We ran DFT-r2SCAN on a Ba2IrO4(010) slab [No. 5] and found that its surface energy σ is 0.66 J/m^2. We ran DFT-r2SCAN on a Mg2TlSn2As5(100) slab [No. 5] and found that its surface energy σ is 0.66 J/m^2. When the (21-30) surface of W2Co3Ge [P63/mmc] (no spin) is calculated with DFT-PBEsol, the surface energy σ is 2.96 J/m^2. We ran r2SCAN+rVV10 on a Zn2BeS3(33-1) slab [No. 9] and found that its surface energy σ is 0.74 J/m^2. When the (110) surface of Ta3Re2 [I4/mmm] is calculated with DFT-PBEsol, the surface energy σ is 3.30 J/m^2. We ran DFT-r2SCAN on the (10-12) surface of WNiP8 [P-31c] (no spin) and found that its surface energy σ is 1.06 J/m^2. We ran DFT-r2SCAN on an aluminum tantalate(01-12) slab [No. 152] and found that its surface energy σ is 0.93 J/m^2. We ran DFT-r2SCAN on a EuGe2-type strontium digermanide(11-22) slab and found that its surface energy σ is 0.62 J/m^2.